YMgAgAu [F4̄3m] | r2SCAN meta-GGA | Re εr at 633 nm wavelength: -8.6 | ε2 at 633 nm: 5.1
Ca₂Ag₅Zn₄ [Immm] | r2SCAN meta-GGA | Re εr at 633 nm wavelength: -16 | ε2 at 633 nm: 12
D022 zirconium trialuminide | r2SCAN meta-GGA | Re εr at 633 nm wavelength: 12 | ε2 at 633 nm: 18
ScZnGaAl [Pmmm] | r2SCAN meta-GGA | Re εr at 633 nm wavelength: 7.2 | ε2 at 633 nm: 32
MnNi₄Pt [F4̄3m] | r2SCAN meta-GGA | Re εr at 633 nm wavelength: -4.8 | ε2 at 633 nm: 27
Mg₆Zn₂Al [Immm] | r2SCAN meta-GGA | Re εr at 633 nm wavelength: -32 | ε2 at 633 nm: 19
SrLa₂Zn₃ [P4/mmm] | r2SCAN meta-GGA | Re εr at 633 nm wavelength: -6.0 | ε2 at 633 nm: 18
Sr₂Sb₂Te [I4/mmm] | r2SCAN+rVV10 | Re εr at 633 nm wavelength: -0.76 | ε2 at 633 nm: 1.6
In₄BiTe₂ [I4₁/amd] | r2SCAN+rVV10 | Re εr at 633 nm wavelength: 0.76 | ε2 at 633 nm: 23
Y2Ni3RuGa4 [P-4m2] | r2SCAN meta-GGA | Re εr at 633 nm wavelength: -7.6 | ε2 at 633 nm: 17
Pd9GaSn2 [P4/mmm] | r2SCAN meta-GGA | Re εr at 633 nm wavelength: -8.3 | ε2 at 633 nm: 36
Pd₈Bi [I4/mmm] | r2SCAN meta-GGA | Re εr at 633 nm wavelength: -13 | ε2 at 633 nm: 20
VWRu [P4/nmm] | r2SCAN meta-GGA | Re εr at 633 nm wavelength: -5.8 | ε2 at 633 nm: 39
Zr2SnN [P63/mmc] | r2SCAN meta-GGA | Re εr at 633 nm wavelength: 3.1 | ε2 at 633 nm: 18
CaNi₂RhGa₄ [R3̄m] | r2SCAN meta-GGA | Re εr at 633 nm wavelength: -4.6 | ε2 at 633 nm: 14
LaCuBi2 [P4/nmm] | r2SCAN+rVV10 | Re εr at 633 nm wavelength: 7.5 | ε2 at 633 nm: 18
La₃CrC₃ [Cmcm] | r2SCAN meta-GGA | Re εr at 633 nm wavelength: 8.2 | ε2 at 633 nm: 13
Pa2BeB10 [Pbam] | r2SCAN meta-GGA | Re εr at 633 nm wavelength: 2.6 | ε2 at 633 nm: 11
LaVNiP₂ [I4̄m2] | r2SCAN meta-GGA | Re εr at 633 nm wavelength: 2.1 | ε2 at 633 nm: 18
BaLa₂MgRu [P4/mmm] | r2SCAN meta-GGA | Re εr at 633 nm wavelength: -4.3 | ε2 at 633 nm: 15
NiZn₂Al [Pmmn] | r2SCAN meta-GGA | Re εr at 633 nm wavelength: 11 | ε2 at 633 nm: 24
La₂PdGa₃ [P6₃/mmc] | r2SCAN meta-GGA | Re εr at 633 nm wavelength: -0.23 | ε2 at 633 nm: 31
CuSbTe [Pnma] | r2SCAN+rVV10 | Re εr at 633 nm wavelength: 11 | ε2 at 633 nm: 14
RhP (rhodium monophosphide) [Pnma] | r2SCAN meta-GGA | Re εr at 633 nm wavelength: 12 | ε2 at 633 nm: 13